Formula & Space group & System & Method & Cleavage energy [J/m²] \\
\hline
monoclinic TiSnSe$_4$ & P2/m, #10 & freestanding sheet, N = 2 layers & PBE+D3(BJ) & 0.4 \\